Formula, Symmetry, Functional, Energy of mixing from TiIrCo4 and AlIrCo4 in the F-43m structure [meV/atom]
TiAlIr2Co8, P-4m2, SevenNet-0 (machine-learned potential), -1.885